Calculated properties

orthorhombic Bi2SeS2(100) (space group Pnma) was studied in DFT (r2SCAN), where its E_vac − E_VBM equals 5.8 eV.